Simulation summary

Calculations on an ordered monolayer of the carboxylic acid C9H18O2 (R-COOH → RCOO* + H*, R = octyl, H* on a surface anion) on clean monoclinic HfO2(-111) with BEEF-vdW on rev-vdW-DF2 geometries (remark: this kind of calculation missed its lab check) yield a packing density with the lowest energy per molecule (out of 2.29 and 4.58) of 2.29 molecules/nm².